* OH-terminated amorphous SiO2 (4.1 OH nm⁻²), reaction C10H23Si* + H2O → C10H24OSi + H* at a full inhibitor layer of (dimethylamino)dimethyl(octyl)silane (bound by SiMe2(nOct)(NMe2) + H* → SiC10H23* + C2H7N; 2.8 per nm²), 1.45 nm² cell: r2SCAN+rVV10 (remark: one patch of a glass that a learned potential made; the reference surface relaxed to a lower form; the slab has a lower form) Si-O distance at the transition state (a bond that the reaction forms) 1.84 Å, H-O distance at the transition state (a bond that the reaction forms) 1.51 Å, O-H distance at the transition state (a bond that the reaction breaks) 1.03 Å, Si-O distance at the transition state (a bond that the reaction breaks) 2.11 Å, lower bound on the transition state's imaginary frequency 200 cm-1, zero-point correction to the transition-state energy (relative to the separated reactants) 0.09 eV